Calculated properties

Crystal, Case, Method, Remark, Result
α-Al₂O₃, "complex formed by C on the Al site and Ga on the Al site, charge +1, atom: Ga with 6 O at 1.81 to 2.35 Å, part of the defect", PBEsol ΔSCF on r²SCAN geometries, "such values missed their lab check, which had only other elements", core-level Ga 2p binding-energy shift (relative to Ga on Al's site at charge 0) 0.37 eV
"aqueous conversion of [Ba(HO2)(OH)(H2O)6] (distorted dodecahedral, singlet, ligand bound by 1 O, protonated at O) to [Ba(HO2)(OH)(H2O)5] (capped trigonal prismatic, singlet, ligand bound by 1 O, protonated at O)", "balanced by liquid water; ligand, in any protonation state: peroxide", r²SCAN-D4/SMD//B3LYP-D4 with no outer waters, not checked against measurements, standard Gibbs energy change at 25 °C 8.5 kJ/mol
"F_i defect in amorphous In-Zn oxide, cation ratio In:Zn = 2:1", "fluoride site at q = -1, bond lengths F–Zn 1.98 and 1.98 Å, F–In 2.46 Å, EF at the CBM, relative to ½F₂", r²SCAN, a learned potential made the glass; not checked against measurements; one site in one model, formation energy (charge -1) -2.73 eV
a free-standing (100) film of 6 cation layers cut from rutile (P42/mnm) TiO2, "2×2 cell, with 3 HF taken up on each face per 54 Å² cell", r²SCAN on r²SCAN+rVV10 geometries, not checked against measurements; sensitive to the arrangement of H, magnitude of the difference between its faces' vacuum levels 0.01 eV